- Rb4BeAs2 [R-3m]: r2SCAN hole eff. mass (directional harmonic avg.) 1.935 mₑ
- Pb2MgSn3Se6 [C2/m]: MACE-MPA-0 (machine-learned potential) VRH shear modulus G 16.34 GPa, Young's modulus (Voigt–Reuss–Hill average) 42.92 GPa, Poisson's ratio from the Hill-averaged bulk and shear moduli 0.314, longitudinal sound velocity vl (polycrystalline) 3.095 km/s, transverse sound velocity vt of the polycrystalline aggregate 1.612 km/s, Debye temperature derived from elastic moduli 177.0 K
- NaLiS [P42/mmc]: PBEsol effective mass of electrons 0.32 mₑ
- TiIrCu [Cmcm], at 7.5 GPa: r2SCAN (remark: without LO-TO splitting) maximum zone-center phonon frequency (no LO-TO splitting) 309 cm-1
- HgCd3S3Se [R3m], in the unit cell of HgZn3S3Se: r2SCAN calculated direct gap Eg,dir 0.947 eV
- Ge2AlTaO6 [Pmm2]: LDA (remark: doubtful: it includes the strain energy of another functional's geometry) formation energy from the elements -2.54 eV/atom
- Y2MnRe3Al4C2 [Fmmm]: PBEsol DOS near EF (about ±0.4 eV) 0.541 states/eV per atom, spin polarization P close to the Fermi level -3.58 %, VRH shear modulus G 90.96 GPa, Young's modulus (Voigt–Reuss–Hill average) 231.1 GPa, max. atomic spin moment ms 1.275 μ_B, Poisson's ratio from the Hill-averaged bulk and shear moduli 0.270
- KTlS3 [Cmc21]: PBEsol average volume per atom 25.4 Å^3/atom
- MgGeTe2 [R-3m]: PBEsol VRH shear modulus G 31.15 GPa, Young's modulus (Voigt–Reuss–Hill average) 78.15 GPa, elastic stiffness c11 96.38 GPa, elastic stiffness c12 27.06 GPa, elastic stiffness c13 37.52 GPa
- CoAu5 [Cmmm]: vdW-DF2 (remark: not the ground state) DOS near EF (about ±0.2 eV) 0.428 states/eV per atom, spin polarization P close to the Fermi level -27.13 %, max. atomic spin moment ms 1.886 μ_B
- Hf2TiCN [R3m]: HSE06 calculated bandgap 0.00 eV
- CsCuI2 [P4/nmm]: MS0 effective mass of electrons 0.43 mₑ